Calculated properties

We ran r²SCAN on potassium copper selenide (KCu₃Se₃) in No. 223 and found that its ρ is 5.01 g/cc, its ΔE vs. competing phases is 12 meV per atom, its E_coh is 3.38 eV per atom and its total DOS at the Fermi energy is 0.65 per eV per atom.
When AlOCl in Pmmn is calculated with r2SCAN+D4, the ρ is 2.93 g/cc and the ΔE vs. competing phases is 6 meV per atom. In the lab, AlOCl (Pmmn) shows a density of 2.6 g/cm³ (powder, X-ray density, X-ray diffraction).
When Li3NbO4 in Fmm2 is calculated with r²SCAN, the ρ is 4.10 g/cc and the E_coh is 5.38 eV per atom.
We ran vdW-DF3-opt2 on tetragonal YOCl in No. 129 and found that its ρ is 4.66 g/cc and its ΔE vs. competing phases is -111 meV per atom.
We ran r2SCAN+rVV10 on Tl₂SeCl₆ in No. 225 and found that its ρ is 4.97 g/cc, its ΔE vs. competing phases is -36 meV per atom and its E_coh is 2.58 eV per atom.
When titanium molybdenum sulfide (TiMoS₂) in No. 187 is calculated with r²SCAN, the ρ is 5.93 g/cc, the ΔE vs. competing phases is 259 meV per atom, the E_coh is 5.01 eV per atom and the total DOS at the Fermi energy is 0.69 per eV per atom.
We ran r²SCAN on ytterbium aluminum nitride (Yb₃AlN) in No. 221 and found that its ρ is 8.67 g/cc, its ΔE vs. competing phases is -18 meV per atom, its E_coh is 3.75 eV per atom and its total DOS at the Fermi energy is 3.07 per eV per atom.
We ran r2SCAN+rVV10 on Ti₂B₂S in No. 194 and found that its ρ is 4.59 g/cc, its ΔE vs. competing phases is 26 meV per atom, its E_coh is 6.44 eV per atom and its total DOS at the Fermi energy is 0.19 per eV per atom.
When potassium palladium antimonide (KPd₂Sb₂) in No. 139 is calculated with r²SCAN, the ρ is 6.84 g/cc, the ΔE vs. competing phases is 68 meV per atom, the E_coh is 3.29 eV per atom and the total DOS at the Fermi energy is 0.44 per eV per atom.
We ran r²SCAN on tantalum hydride (TaH₂) in No. 225 (no spin) and found that its ρ is 13.26 g/cc, its E_coh is 4.30 eV per atom and its total DOS at the Fermi energy is 0.346 per eV per atom.
When nickel gallium silicide (NiGaSi₂) in No. 156 is calculated with r2SCAN+rVV10, the ρ is 4.98 g/cc, the ΔE vs. competing phases is 45 meV per atom, the E_coh is 4.64 eV per atom and the total DOS at the Fermi energy is 0.23 per eV per atom.
When thallium calcium bismuth telluride (TlCa₂BiTe₄) in No. 47 is calculated with r2SCAN+rVV10, the ρ is 6.27 g/cc, the ΔE vs. competing phases is 47 meV per atom, the E_coh is 3.51 eV per atom and the total DOS at the Fermi energy is 0.19 per eV per atom.
We ran r²SCAN on the Pd-Sn compound PdSn₄ in No. 229 and found that its ρ is 7.33 g/cc, its ΔE vs. competing phases is 246 meV per atom, its E_coh is 3.39 eV per atom and its total DOS at the Fermi energy is 0.56 per eV per atom.
We ran r²SCAN on sodium barium aluminum hydride (NaBaAlH₆) in No. 216 and found that its ρ is 2.83 g/cc, its ΔE vs. competing phases is 4 meV per atom and its E_coh is 2.71 eV per atom.
We ran r2SCAN+rVV10 on Sr3Ni7Si4 in P63/mmc and found that its ρ is 5.48 g/cc, its ΔE vs. competing phases is 20 meV per atom, its E_coh is 4.76 eV per atom and its total DOS at the Fermi energy is 0.50 per eV per atom.
When rhombohedral Al₄C₃ is calculated with r2SCAN+rVV10, the ρ is 2.99 g/cc, the ΔE vs. competing phases is -225 meV per atom and the E_coh is 5.67 eV per atom. Experiment gives it a density of 2.95 g/cm³ (hexagonal, 298 K).
We ran r2SCAN+rVV10 on CaBr2·H2O in Imm2 and found that its ρ is 3.49 g/cc, its ΔE vs. competing phases is 8 meV per atom and its E_coh is 3.82 eV per atom.
We ran r²SCAN on RbTaO₂(OH)₂ in No. 157 and found that its ρ is 5.65 g/cc and its E_coh is 5.26 eV per atom.
We ran r²SCAN on LiBi(TeO₃)₂ in No. 7 and found that its ρ is 5.94 g/cc, its ΔE vs. competing phases is 69 meV per atom and its E_coh is 3.84 eV per atom.
When Heusler LaAu₂In is calculated with r²SCAN, the ρ is 11.52 g/cc, the ΔE vs. competing phases is 21 meV per atom, the E_coh is 4.06 eV per atom and the total DOS at the Fermi energy is 0.44 per eV per atom.
We ran vdW-DF-cx on ZrNCl in No. 166 and found that its ρ is 4.48 g/cc and its ΔE vs. competing phases is -178 meV per atom.
When CsBrF₂ in No. 140 is calculated with r2SCAN+rVV10, the ρ is 4.37 g/cc and the E_coh is 2.91 eV per atom.
When rubidium potassium niobium oxide (Rb₂K₂Nb₂O₇) in No. 164 is calculated with r2SCAN+rVV10, the ρ is 3.33 g/cc, the ΔE vs. competing phases is 154 meV per atom and the E_coh is 5.26 eV per atom.
When silver scandium selenide (AgScSe₂) in No. 113 is calculated with r²SCAN, the ρ is 5.88 g/cc, the ΔE vs. competing phases is 35 meV per atom and the E_coh is 4.23 eV per atom. Experimentally, AgScSe2 (orthorhombic, AgErSe2 type, P212121) has a density of 5.33 g/cm³ (X-ray density).